Simulation summary

N₂H₄(ads) → NH₂NH(ads) + H(ads) on Rh(211) at a Cl precoverage of 5.6 nm⁻², supercell area of 1.07 nm² | harmonic transition-state theory on optB88-vdW//rev-vdW-DF2 (remark: the same calculation in rev-vdW-DF2 missed its lab check on clean surfaces' barriers; the layer rearranges into a higher form than its reference, and a lower one may exist) | log10 of the forward rate constant in s⁻¹ (200 °C) 3.1 | log10 of the forward rate constant in s⁻¹ (300 °C) 4.9 | log10 of the forward rate constant in s⁻¹ (400 °C) 6.1 | log10 of the backward rate constant in s⁻¹ (300 °C, per site at unit coverages) 6.2
the reaction Si2Cl6* → 2 SiCl3* on Si-terminated TaSi2(10-12) precovered with 6.5 Br per nm², 1.53 nm² cell | harmonic transition-state theory on optB88-vdW//rev-vdW-DF2 (remark: the same calculation in rev-vdW-DF2 missed its lab check on clean surfaces' barriers; the surface itself rearranges; the layer rearranges into a higher form than its reference, and a lower one may exist; may be too fast, as any rise to the separated fragments isn't counted; further bonds break past the saddle) | log10 of the forward rate constant in s⁻¹ (200 °C) -20.9 | log10 of the forward rate constant in s⁻¹ (300 °C) -15.0 | log10 of the forward rate constant in s⁻¹ (400 °C) -10.8 | log10 of the reaction probability per collision from the gas (300 °C, if the layer doesn't block it) -26.9
reaction Si2Cl6* → SiCl2SiCl3* + Cl* on Si-terminated PtSi(011) (axes b < a < c) precovered with 5.7 Cl per nm², supercell area of 1.58 nm² | harmonic transition-state theory on RPBE//rev-vdW-DF2 (remark: the surface itself rearranges; DFT didn't follow the whole path; may be too fast, as any rise to the separated fragments isn't counted; the reactant is unbound in this method, so this means little) | log10 of the forward rate constant in s⁻¹ (200 °C) -25.2 | log10 of the forward rate constant in s⁻¹ (300 °C) -18.8 | log10 of the forward rate constant in s⁻¹ (400 °C) -14.2
elementary step CH₃F* → CH₃* + F* at the Hf/N-terminated (100) surface of HfN | harmonic transition-state theory on optB88-vdW//rev-vdW-DF2 (remark: the same calculation in rev-vdW-DF2 missed its lab check on barriers; a structure isn't fully relaxed) | log10 of the forward rate constant in s⁻¹ (200 °C) 11.1 | log10 of the forward rate constant in s⁻¹ (300 °C) 11.5 | log10 of the forward rate constant in s⁻¹ (400 °C) 11.8 | log10 of the backward rate constant in s⁻¹ (300 °C, per site at unit coverages) -18.2 | log10 of the reaction probability per collision from the gas (300 °C) -0.1